Computed values

1. NaMgSb (P4/nmm, No. 129): hybrid DFT (HSE06) theoretical E_g 1.62 eV
2. TlGa2P3 (I-4m2, No. 119): DFT-PBE electron band mass 0.03 m₀
3. HfZrO4 (Cmmm): DFT (LDA) volume 12.3 A^3/atom
4. 2H-WSSe (P6_3mc, No. 186): PBE+D3(BJ) lattice parameter a 3.214 Å, c lattice constant 12.43 Å, density 8.808 g/cm³, nearest-neighbor distance averaged over all atoms 2.452 Å
5. BiSi3 (Im-3m, No. 229), +2% equibiaxial strain in (001), other strain components zero: DFT (r2SCAN) nearest-neighbor distance averaged over all atoms 2.752 Å, distance from bismuth to the closest atom in its first coordination shell 2.752 Å, longest Bi–neighbour distance in the first coordination sphere 2.807 Å
6. HfGeSi2N4O2 (P1, No. 1): DFT-PBE hole effective mass m_h* harmonically averaged over directions 2.706 m₀
7. SnCdSe2, sheet, on the lattice of SnHgSe2: SCAN (remark: doubtful) CBM depth below vacuum 3.82 eV
8. Th2PO2I (P4mm, No. 99): DFT-PBEsol theoretical smallest valence-to-conduction band gap at the same k-point 0.362 eV
9. double perovskite Ba2CaOsO6: DFT-PBEsol lattice parameter a 8.344 Å, density 6.871 g/cm³, nearest-neighbor distance averaged over all atoms 2.163 Å; vs experimental value: a = 8.319 Å (double perovskite)
10. MoOs2Al (Fm-3m, No. 225): DFT (LDA) c44 145.9 GPa, ν (Hill average) 0.326, aggregate compressional wave velocity V_P 5.670 km/s, isotropic aggregate V_S 2.881 km/s, θ_D from the mean sound velocity 398.8 K
11. MnCl2 (C2/m, No. 12), -2% (001) biaxial strain: DFT (LDA) (remark: doubtful) hole effective mass m_h* harmonically averaged over directions 1.476 m₀
12. Y2TaAsO8 (Cm, No. 8): DFT (r2SCAN) electron band mass 1.43 m₀
13. In2AuCl3 (P-3m1, No. 164), at a pressure of 3 GPa: DFT-PBE volume 26.2 A^3/atom
14. La2TiVO6 (Fm-3m, No. 225): MACE-MPA-0 (machine-learned potential) volume 12.5 A^3/atom
15. Mn2PI (P3m1, No. 156): DFT (LDA) (remark: doubtful: it includes the strain energy of another functional's geometry) formation enthalpy 0.20 eV per atom
16. Sc2GeSiO7 (Cm), +0.8% biaxial strain in the (010) plane: DFT-PBE (remark: doubtful) hole effective mass m_h* harmonically averaged over directions 2.543 m₀